Q: What does r²SCAN give for Zn2(NH2)N (C2)?
A: The ρ is 4.14 g/cm^3.

Task: estimate the r²SCAN result for tetragonal KAl<sub>2</sub>F<sub>7</sub> (P4/mbm).
Answer: ρ 3.05 g/cm^3, energy above the convex hull of competing phases 5 meV/atom and cohesive energy (E<sub>coh</sub>) 5.15 eV atom⁻¹